monoclinic MgCd₁₆Zn₇Se₁₆S₈ (#6) by HSEsol -> net spin moment 0.0 Bohr magnetons per atom
Bi3AlO6 (Cmc21) by r²SCAN+rVV10 -> net spin moment 0.0 Bohr magnetons per atom
hexagonal Zr₃N (zirconium nitride) (#194) by r2SCAN -> net spin moment 0.0 Bohr magnetons per atom
La3VO6 (Cmc21) by r²SCAN+U (remark: the magnetic order is undecided) -> net spin moment 0.2 Bohr magnetons per atom
monoclinic Pb₂HfF₈ (lead hafnium fluoride) (#12) by r2SCAN -> net spin moment 0.0 Bohr magnetons per atom
tetragonal Ba₈Ta₇MoO₁₆N₈ (#99) by r2SCAN -> net spin moment 0.0 Bohr magnetons per atom
trigonal TaSeS (#156) by r²SCAN+rVV10 -> net spin moment 0.0 Bohr magnetons per atom
Ga15WSe40 (P1) by r²SCAN+rVV10 (remark: the magnetic order is undecided) -> net spin moment 0.1 Bohr magnetons per atom
Y2Ni4GaGe3 (P4mm) by r²SCAN+rVV10 -> net spin moment 0.0 Bohr magnetons per atom
trigonal Ba₂Ni₃ intermetallic (#164) by r²SCAN+rVV10 (remark: the magnetic order is undecided) -> net spin moment 0.1 Bohr magnetons per atom
cubic LiCa₄Ga intermetallic (#216) by r2SCAN -> net spin moment 0.0 Bohr magnetons per atom
orthorhombic Mn₃Al₂B₂ (manganese aluminum boride) (#65) by r2SCAN -> net spin moment 0.0 Bohr magnetons per atom
triclinic LiGeSbTe₃ (#1) by r²SCANh -> net spin moment 0.0 Bohr magnetons per atom
RbNbOI4 (C2) by r2SCAN -> net spin moment 0.0 Bohr magnetons per atom
tetragonal ZnGaAlO₄ (zinc gallium aluminum oxide) (#91) by r2SCAN -> net spin moment 0.0 Bohr magnetons per atom
monoclinic La₃NdGa₄O₁₂ (lanthanum neodymium gallium oxide) (#6) by HSE06 (remark: 4f moments left out) -> net spin moment 0.0 Bohr magnetons per atom
BaAu2SiSe4 (C2221) by r²SCANh -> net spin moment 0.0 Bohr magnetons per atom
tetragonal YTi₂Ir₂ intermetallic (#139) by r2SCAN -> net spin moment 0.0 Bohr magnetons per atom
LaC (I4/mmm) by r2SCAN -> net spin moment 0.5 Bohr magnetons per atom
cubic Zr₃WN₆ (zirconium tungsten nitride) (#206) by r²SCAN+rVV10 -> net spin moment 0.0 Bohr magnetons per atom
tetragonal AgBe₁₅Ge₁₆P₃₂ (#81) by r2SCAN -> net spin moment 0.0 Bohr magnetons per atom
cubic La₃PtCl₃ (lanthanum platinum chloride) (#214) by r²SCAN+rVV10 -> net spin moment 0.0 Bohr magnetons per atom
V5Te4 (C2/m) by r²SCAN+rVV10 -> net spin moment 0.3 Bohr magnetons per atom
HgZnO2 (R-3m) by r2SCAN -> net spin moment 0.0 Bohr magnetons per atom
zirconium tin carbide MAX phase by r²SCAN+rVV10 -> net spin moment 0.0 Bohr magnetons per atom
tetragonal Ge₂BP (#122) by r2SCAN -> net spin moment 0.0 Bohr magnetons per atom
tetragonal UCl₄F (#87) by r²SCAN+rVV10 -> net spin moment 0.0 Bohr magnetons per atom
K2TeSe3 (P21/c) by r2SCAN -> net spin moment 0.0 Bohr magnetons per atom
CaPr2Ta2N6 (I4/mmm) by r2SCAN (remark: 4f moments left out) -> net spin moment 0.0 Bohr magnetons per atom
orthorhombic Mg₂Al₂O₅ (magnesium aluminum oxide) (#46) by r2SCAN -> net spin moment 0.0 Bohr magnetons per atom
triclinic RbLa₂CuW₄O₁₆ (#1) by HSE06 -> net spin moment 0.0 Bohr magnetons per atom
orthorhombic Ti₃GeO₈ (#21) by HSEsol -> net spin moment 0.0 Bohr magnetons per atom